Task: estimate the PBEsol result for trigonal ordered W0.5Mo0.5SiC2 (P3m1) (-1% equibiaxial strain in (0001)).
Answer: ε⊥ (normal to the (0001) plane) 0.609 %

Task: estimate the PBE result for Ti3Co3Ge2Si (P-62m) (-1% biaxial strain in the (0001) plane).
Answer: ε⊥ (normal to the (0001) plane) 1.073 %